Calculated properties

With DD-r2SCAN, we obtain for O_i in HfO2 (hafnium oxide) [Pca2_1] (N↑ − N↓ equivalent to 1 μB at q = +1 and 0 μB at q = 0) (remark: one charge is never the lowest (negative U); such values missed their lab check) a Franck–Condon shift dFC in charge state +1, from the geometry of charge state 0 of 1.14 eV, a SHR in charge state +1, from the geometry of charge state 0 of 33, an energy of the effective phonon mode at charge +1, 1D configuration coordinate for the +1/0 transition of 29 meV, a Franck–Condon shift dFC in charge state 0, from the geometry of charge state +1 of 1.41 eV, a SHR in charge state 0, from the geometry of charge state +1 of 40 and an energy of the effective phonon mode at charge 0, 1D configuration coordinate for the +1/0 transition of 31 meV.
Calculations on the ligand transfer Cl* + Zn(C2H5)2 → C2H5* + ZnCl(C2H5), which hands C2H5 to a top Mg atom (originally bonded to 5 Cl) on MgCl2(10-14) (surface area of 1.56 nm² per cell) with r2SCAN+rVV10 (remark: the product has a lower form) yield a zero-point energy correction to the reaction energy, from separated reactants to separated products of -0.03 eV.
With binary-encounter-Bethe (BEB) theory on Hartree-Fock orbitals with an ωB97M-V threshold, we obtain for gaseous VO(OEt)3 (name: triethoxooxovanadium) (remark: not checked against measurements) an electron-impact ionization rate constant (Maxwellian EEDF, Te = 2 eV) of 2.4e-16 m³/s, an electron-impact ionization rate constant (Maxwellian EEDF, Te = 3 eV) of 2.5e-15 m³/s, an electron-impact ionization rate constant (Maxwellian EEDF, Te = 5 eV) of 2.1e-14 m³/s and an electron-impact ionization rate constant (Maxwellian EEDF, Te = 10 eV) of 1.3e-13 m³/s.
Calculations on the reaction COH* → OH* + C* on Hf/N-terminated HfN(100) with r2SCAN+rVV10//rev-vdW-DF2 (remark: not checked against measurements) yield a reaction energy with each species adsorbed separately of -2.04 eV.
Calculations on C on O's site with added H near the interface of amorphous HfO2 on amorphous InGaZnO4 (3.1 Å into the amorphous InGaZnO4 from interface 1) with HSE (remark: one site in one model; its depth differs with its charge) yield a total spin magnetization in charge state 0 of 1 μB and a largest atomic Hirshfeld spin population, on C, charge state 0 of 0.60 μB.
Calculations on the surface reaction SiH2I2(ad) → SiH2I(ad) + I(ad) on the Si termination of tetragonal WSi2(112) in the presence of preadsorbed Si (14.5 atoms per nm²) (in-plane cell area 1.24 nm²) with harmonic transition-state theory on RPBE//rev-vdW-DF2 (remark: the surface itself rearranges; the layer rearranges into a lower form than its reference; an adsorbed state may be short-lived; the barrier may be far too high, as the path may not begin at the reactant's lowest pose; the search may have missed a lower arrangement of the layer; the reactant is unbound in this method, so this means little) yield a 200 °C forward rate constant, log10(k/s⁻¹) of 9.3, a 300 °C forward rate constant, log10(k/s⁻¹) of 9.8 and a 400 °C forward rate constant, log10(k/s⁻¹) of 10.2.
Calculations on held-flat layered hexagonal Al0.75Sc0.25N with O on the anion sublattice (6.25% of sites) and compensating vacancies on the cation sublattice (2.08% of sites) (in-plane cell vectors of the wurtzite phase's (0001) plane scaled by +1% biaxial strain, one special quasi-random Al35Sc12N45O3 cell) with HSE06 on r2SCAN+rVV10 geometries (remark: this method missed its lab check) yield a calculated electronic band gap (counting any defect levels) of 3.10 eV.
Calculations on Al on Ge's site next to S on Ge's site in diamond-cubic Ge [Fd-3m] (at the measured lattice, charge 0, spin 1/2, about C3v symmetry, nucleus: Ge with 4 Ge at 2.45 Å, 7.92 Å from the atom with the most spin, mean of 6 alike) with HSE (remark: the cell is far too small for this state; sensitive to the k-mesh; the isotropic part lacks core polarization) yield a germanium-73 hyperfine tensor eigenvalue closest to zero of -10.9 MHz, a ⁷³Ge hyperfine principal value A2 (ordered by magnitude) of -11.1 MHz and a largest-magnitude principal value of the ⁷³Ge hyperfine tensor of -11.7 MHz.
Calculations on the gas-phase protolysis Nb(OH)3F2 + H2O → Nb(OH)4F + HF with collision-limit rate theory on ωB97M-V//ωB97X-D3(BJ) (remark: this method missed its lab check on rates; no saddle was found, and the real rate may be far lower) yield an upper bound on log₁₀(k∞/k_coll) at 100 °C of -6.0, an upper bound on log₁₀(k∞/k_coll) at 200 °C of -4.9, an upper bound on log₁₀(k∞/k_coll) at 300 °C of -4.1 and an upper bound on log₁₀(k∞/k_coll) at 400 °C of -3.6.
Calculations on the reaction AsH2* + H* → AsH* + H2(g) (elimination from an adsorbed fragment; the group's H leaves with the other site's H) at two bonded surface atoms (Ga-AsH2 and Sb-H) on otherwise uncovered (110) surface of GaSb (A = 1.58 nm² per surface cell) with r2SCAN+rVV10 yield a TS distance between the two H atoms that become bonded of 0.87 Å, a R(As-H) in the transition-state geometry, bond broken of 1.93 Å, a R(Sb-H) in the transition-state geometry, bond broken of 2.23 Å and a lower bound on the magnitude of the imaginary frequency at the transition state of 184 cm⁻¹.
With r²SCAN, we obtain for O interstitial defect in the vicinity of the monoclinic HfO2(001)/a-SiO2 interface (6.3 Å into the monoclinic HfO2 from interface 1, bonded to 3 Hf + 1 O at charge +2, bonded to 3 Hf at charge -2) (remark: one site in one model; the defect moves or rebonds away from this site; its depth differs with its charge; the same calculation in HSE06 missed its lab check) an effective correlation energy U (negative for negative-U behavior), charge state -1 of -0.35 eV.
Calculations on the N_O-Ga_Ge associate in tetragonal GeO2 (charge +4, C1 symmetry, atom: the defect's N, with 2 O as neighbours) with r²SCAN yield an angle between two N–O bonds at the central nitrogen atom of 114 °.